When the reaction O-SbBr2* + H2O → O-SbBr(OH)* + HBr (co-reactant's ligand exchange; following O-H* + SbBr3 → O-SbBr2* + HBr; the grafted Sb is bonded to one O of the surface) on hydroxylated α-cristobalite SiO2(101) with 4.9 single silanols per nm² (1.63 nm² cell) is calculated with rev-vdW-DF2//r2SCAN+rVV10 (remark: not checked against measurements), the adsorption energy before reaction (negative if bound) is -0.67 eV, the reaction energy (from the separated reactants to the separated products) is 0.53 eV, the reaction energy (from the separated reactants to the adsorbed products, before desorption) is 0.20 eV and the desorption energy of the gaseous product is 0.34 eV.
We ran HSE06-D3(BJ)//r2SCAN+rVV10 with a ωB97M-V cluster correction on the etch step (*Si)2(*SiCl)SiCl + Cl(g) → (*Si)(*SiCl)SiCl2 + *Si• (Cl• breaking the Si-Si back bond; biaxially strained by +2%) on (2×1)-reconstructed Si(100) carrying one Cl on every dimer atom (1.23 nm² cell) (remark: not checked against measurements; without the halogen atom's spin-orbit coupling) and found that its adsorption energy before reaction (negative if bound) is -0.12 eV and its reaction energy (from the separated reactants to the product) is -1.49 eV.
When the etch step (*Ge)Ge(OH)3 + HF(g) → *GeH + GeF(OH)3(g) (HF breaking the last Ge-Ge back bond) on H-covered Ge(111) with one adatom bound to each topmost Ge (1.25 nm² cell) is calculated with RPBE//r2SCAN+rVV10 (remark: not checked against measurements), the adsorption energy before reaction (negative if bound) is -0.33 eV, the reaction energy (from the separated reactants to the separated products) is -0.20 eV, the reaction energy (from the separated reactants to the adsorbed products, before desorption) is 0.02 eV and the desorption energy of the gaseous product is -0.22 eV.
We ran RPBE//r2SCAN+rVV10 on the etch step (*N)SiF3 + CF4(g) → *N(CF3) + SiF4(g) (CF4 breaking the last Si-N back bond; once the site has reacted with 2 HF; the site also has a dative bond) on β-Si3N4 (0001) slab with 6.0 surface NH2 and 6.0 surface NH per square nanometer (1.50 nm² cell) (remark: not checked against measurements; the reference surface relaxed to a lower form) and found that its adsorption energy before reaction (negative if bound) is 0.15 eV and its reaction energy (from the separated reactants to the separated products) is -0.30 eV.
When the reaction O-H* + ZnEt2 → O-ZnEt* + C2H6 (first ligand exchange) on chlorinated α-Al2O3(0001) with surface densities of 5.1 nm⁻² terminal Cl and 5.1 nm⁻² bridging OH (1.37 nm² cell) is calculated with rev-vdW-DF2//r2SCAN+rVV10 (remark: not checked against measurements), the adsorption energy before reaction (negative if bound) is -0.26 eV, the reaction energy (from the separated reactants to the separated products) is -1.20 eV, the reaction energy (from the separated reactants to the separated products, at the best site found) is -1.57 eV, the reaction energy (from the separated reactants to the adsorbed products, before desorption) is -1.36 eV and the desorption energy of the gaseous product is 0.16 eV.
We ran rev-vdW-DF2//r2SCAN+rVV10 on the reaction SiH3CH3(g) → SiH2CH3* + H* (dissociative adsorption) at two neighbouring atoms of a step's edge (bare C and bare C) on otherwise H-passivated 4H-SiC(0001) surface with bilayer-high steps (2.62 nm² cell) (remark: not checked against measurements) and found that its adsorption energy before reaction (negative if bound) is -0.29 eV and its reaction energy (from the separated reactants to the product) is -3.85 eV.
We ran HSE06-D3(BJ)//r2SCAN+rVV10 on the reaction Si-H* + SiH2(NEt2)2 → Si-SiH2(NEt2)* + HNEt2 (ligand exchange on a hydrogen-ended surface) on Si0.5Ge0.5(100)-(2×1) slab whose dimer atoms each carry one H (1.22 nm² cell) (remark: not checked against measurements; one random arrangement of the alloy) and found that its adsorption energy before reaction (negative if bound) is -0.82 eV and its reaction energy (from the separated reactants to the separated products) is -0.18 eV.